DFT results

When SiNH6F (R3m) (at 2 GPa) is calculated with r2SCAN+D3(BJ), the average volume per atom is 8.7 Å^3/atom. We ran r2SCAN meta-GGA on YScTaNbO8 (P2, no. 3) (under uniaxial strain of +2% in the [100] direction) and found that its average volume per atom is 12.2 Å^3/atom. We ran r2SCAN+D3(BJ) on YAuSTe (R-3m, no. 166) and found that its average volume per atom is 26.4 Å^3/atom. We ran r2SCAN meta-GGA on MoIr3Pt4 (I4/mmm) and found that its average volume per atom is 14.9 Å^3/atom. When TaMoSSe3 (P-3m1, no. 164) (under 8 GPa) is calculated with DFT-LDA, the average volume per atom is 17.5 Å^3/atom. We ran r2SCAN meta-GGA on Ag2ScSbSe4 (Cmme, no. 67) and found that its average volume per atom is 22.9 Å^3/atom. When HfTiGe2O8 (I-4, no. 82) (biaxially strained by +0.8% in the (001) plane) is calculated with WC, the average volume per atom is 10.0 Å^3/atom. When YCo2As2 (I4/mmm, no. 139) is calculated with HSE06 hybrid DFT, the average volume per atom is 15.6 Å^3/atom. We ran PET-OMAD-S (machine-learned potential) on InCuTiCl6 (P312, no. 149) and found that its average volume per atom is 25.3 Å^3/atom. We ran SevenNet-l3i5 (machine-learned potential) on Ag3In2 (Fddd, no. 70) and found that its average volume per atom is 20.8 Å^3/atom. When BaMgPH (P4/nmm) is calculated with HSE06 hybrid DFT, the average volume per atom is 22.0 Å^3/atom. When FeZn2Al3Ga3 (P-62m, no. 189) is calculated with DFT (PBEsol), the average volume per atom is 15.1 Å^3/atom.